First-principles data

According to HSE06, Ba5InSe6 (C2/m, no. 12) has a computed band gap of 0.59 eV.